Computed values

Si3H8 on Si-terminated NbSi2(10-12) with 13.7 preadsorbed Si atoms per nm², A = 1.53 nm²
functional: rev-vdW-DF2
remark: the layer has a lower arrangement that the search missed
max. Si-H bond length (adsorbate): 1.50 Å
r(Si–Si) within the adsorbate: 2.35 Å

SiH3Cl* on Si-terminated tetragonal WSi2(112) precovered with 9.6 Si*/nm², A = 1.24 nm²
functional: rev-vdW-DF2
max. Si-H bond length (adsorbate): 1.50 Å
adsorbate Si–Cl bond length: 2.09 Å